Calculations on Nb5CN4 (P-6m2) with TM (remark: doubtful: it includes the strain energy of another functional's geometry) yield an E_f of -1.10 eV per atom.
When SbSI (phase not stated) is measured, the formation enthalpy is -25.4 kcal/mol, or -0.367 eV/atom (vapour pressure measurement). With rVV10, we obtain for SbSI (C2/m) an E_f of -0.56 eV per atom.
With rSCAN, we obtain for HgYAuGa (F-43m) an E_f of -0.49 eV per atom.
Calculations on Au3AgCu2 (P4/mmm) with DFT-LDA yield an E_f of -0.06 eV per atom.
Calculations on Hf2Zr3Rh (R-3m) with LAK (remark: doubtful: it includes the strain energy of another functional's geometry) yield an E_f of -0.16 eV per atom.
Calculations on HfTiNbIn (P4mm) with HSE06 hybrid DFT yield an E_f of -0.17 eV per atom.
Calculations on Nb7Ir (I4/mmm) with r2SCAN meta-GGA yield an E_f of -0.24 eV per atom.
Calculations on ZrTaAlC (Cm) with DFT (PBEsol) yield an E_f of -0.64 eV per atom.
Calculations on Cu2ZrP2 (P-3m1) with SOGGA11 yield an E_f of -0.83 eV per atom.
With SCAN+rVV10, we obtain for Nb4S3Se5 (P3m1) an E_f of -1.04 eV per atom.
Calculations on CsKBr2 (R-3m) with r2SCAN+SOC yield an E_f of -2.08 eV per atom.
Calculations on InGaPAs (R3m) with WC (remark: doubtful: it includes the strain energy of another functional's geometry) yield an E_f of -0.24 eV per atom.